crystal  case  functional  remark  initial-state contribution to the tungsten 4f7/2 chemical shift from tungsten with 6 bonded fluorine neighbours in WF₆ vapour [eV]
α-cristobalite SiO2(101) with 4.9 single silanols per nm²  W atom (in Cl3HW; bonded to H and 3 Cl, and to 2 O of the surface) of the adsorbed product of the step O-WCl4* + AlHMe2 → O-WHCl3* + AlMe2Cl (earlier: WCl5 binds at O-H and loses Cl as HCl), coverage 0.61 per nm²  r²SCAN ΔSCF on r²SCAN+rVV10 geometries  not checked against measurements; the product may have lower forms; about the mean of a spin-split line; less sure for a transition metal in a compound  -3.55